{"formula": "Br2P4Si4Zn", "sg": "R-3m", "case": "temperature: 300", "xc": "r2SCAN+rVV10", "isotopically pure average lattice thermal conductivity at room temperature (r2SCAN, BTE) [W m⁻¹ K⁻¹]": 21.21, "mean relative spectral width of the phonon modes at room temperature from Boltzmann transport theory at the r²SCAN level [%]": 1.9, "proportion of κL due to wave-like phonon tunnelling at room temperature (Boltzmann equation, r2SCAN) [%]": 1, "r2SCAN BTE 4ph share of heat-carrying phonon scattering at room temperature [%]": 14, "r2SCAN BTE mean free path Λ50 at 50% thermal conductivity accumulation at room temperature [nm]": 74.7}